the reaction Ir(acac)3* → Ir(acac)2* + acac* on Ir(211) precovered with 1.1 acac per nm², 1.82 nm² cell, acac: acetylacetonate
functional: optB88-vdW//rev-vdW-DF2
remark: the same calculation in rev-vdW-DF2 missed its lab check on clean surfaces' barriers; DFT didn't follow the whole path; the clean surface's value is doubtful; it binds differently on the clean surface
change in apparent activation energy relative to the clean surface, both measured from the gas phase: 0.37 eV

dissociation of adsorbed (CH3)3CNH2 into adsorbed (CH3)3CNH and H on Mo(110) at an EtCp precoverage of 2.3 nm⁻², in-plane cell area 1.75 nm²
functional: r²SCAN+rVV10//rev-vdW-DF2
remark: the same calculation in rev-vdW-DF2 missed its lab check on clean surfaces' barriers; the clean surface's cell may differ in width
change in apparent activation energy relative to the clean surface, both measured from the gas phase: 0.73 eV

the reaction CH3CH2OH* → CH3CHOH* + H* on Ru(0001) precovered with 1.3 dmpd per nm², 1.59 nm² cell, dmpd: 2,4-dimethylpentadienyl
functional: rev-vdW-DF2
remark: this method missed its lab check on clean surfaces' barriers; the clean surface's cell may differ in width
change in apparent activation energy relative to the clean surface, both measured from the gas phase: 0.18 eV

dissociation of adsorbed SiH3CH3 into SiH2CH3* and H* on Si-terminated NbSi2(10-12) bearing 3.9 N(CH3)2 per nm², in-plane cell area 1.53 nm²
functional: RPBE//rev-vdW-DF2
remark: the layer rearranges into a higher form than its reference, and a lower one may exist; it binds differently on the clean surface
change in apparent activation energy relative to the clean surface, both measured from the gas phase: 1.19 eV

the reaction Ti(N(CH3)2)2Cl2* → Ti(CH3NCH2)(N(CH3)2)Cl2* + H* on Al-terminated Al3Ti(110) precovered with 7.1 CH3 per nm², 1.4 nm² cell
functional: optB88-vdW//rev-vdW-DF2
remark: the same calculation in rev-vdW-DF2 missed its lab check on clean surfaces' barriers; the layer has a lower arrangement that the search missed; the program warned about an electronic state; the search may have missed a lower arrangement of the layer; the layer is metastable; it binds differently on the clean surface
change in apparent activation energy relative to the clean surface, both measured from the gas phase: 1.79 eV

reaction H2* → 2 H* on Si-terminated PtSi(011) (axes b < a < c) precovered with 12.7 Pt per nm², in-plane cell area 1.58 nm²
functional: r²SCAN+rVV10//rev-vdW-DF2
remark: the same calculation in rev-vdW-DF2 missed its lab check on clean surfaces' barriers; the layer has a lower arrangement that the search missed; the surface itself rearranges; counts from the reactant's rearranged layer; the layer is metastable; the clean surface was searched harder than the layer; it binds differently on the clean surface
change in apparent activation energy relative to the clean surface, both measured from the gas phase: -0.58 eV

the reaction Rh(CH2CHCH2)(CO)2* → Rh(CH2CHCH)(CO)2* + H* on Rh(211) precovered with 7.5 NH per nm², 1.07 nm² cell
functional: RPBE//rev-vdW-DF2
remark: the layer rearranges into a higher form than its reference, and a lower one may exist; it binds differently on the clean surface
change in apparent activation energy relative to the clean surface, both measured from the gas phase: 3.05 eV

the reaction Cu(hfac)(cod)* + H* → Cu(cod)* + Hhfac* on Al-terminated θ-CuAl2(001) precovered with 13.7 H per nm², 1.83 nm² cell, Hhfac: hexafluoroacetylacetone (enol), cod: 1,5-cyclooctadiene, hfac: hexafluoroacetylacetonate
functional: optB88-vdW//rev-vdW-DF2
remark: the same calculation in rev-vdW-DF2 missed its lab check on clean surfaces' barriers; the surface itself rearranges; the layer rearranges into a higher form than its reference, and a lower one may exist; may include a further rebuilding of the surface; the clean surface was searched harder than the layer; only an estimate, as no saddle converged; it binds differently on the clean surface; the clean surface's cell may differ in width; the clean surface's value is doubtful
change in apparent activation energy relative to the clean surface, both measured from the gas phase: 1.28 eV

SiCl4(ads) → SiCl3(ads) + Cl(ads) on iPr-dad-precovered (0.6 nm⁻²) Ni/Si-terminated NiSi(111), 1.54 nm² cell, iPr-dad: 1,4-diisopropyl-1,4-diazabutadiene
functional: RPBE//rev-vdW-DF2
remark: the saddle is mainly another motion than the bond's breaking; the clean surface's cell may differ in width
change in apparent activation energy relative to the clean surface, both measured from the gas phase: -0.09 eV

SiH2I2* → SiHI2* + H* on Si-terminated NiSi2(111) with 15.6 Si/nm² preadsorbed, in-plane cell area 1.15 nm²
functional: RPBE//rev-vdW-DF2
remark: a lower path, on which other bonds change too, may exist; only an estimate, as no saddle converged; it binds differently on the clean surface
change in apparent activation energy relative to the clean surface, both measured from the gas phase: -0.01 eV

the reaction SiH3N(CH3)2* → N(CH3)2* + SiH3* on Si-terminated tetragonal MoSi2(112) precovered with 19.4 Mo per nm², 1.24 nm² cell
functional: optB88-vdW//rev-vdW-DF2
remark: the same calculation in rev-vdW-DF2 missed its lab check on clean surfaces' barriers; the barrier may be too high, as the path starts above the reactants' lowest state; the surface itself rearranges; the layer rearranges into a higher form than its reference, and a lower one may exist; it binds differently on the clean surface
change in apparent activation energy relative to the clean surface, both measured from the gas phase: -1.36 eV

SiH3Cl(a) → SiH3(a) + Cl(a) on Si-terminated CoSi2(111) predosed to a coverage of 5.4 Co atoms/nm², in-plane cell area 1.12 nm²
functional: r²SCAN+rVV10//rev-vdW-DF2
remark: the same calculation in rev-vdW-DF2 missed its lab check on clean surfaces' barriers; the barrier may be too low, as DFT didn't follow the whole path; it binds differently on the clean surface
change in apparent activation energy relative to the clean surface, both measured from the gas phase: -2.49 eV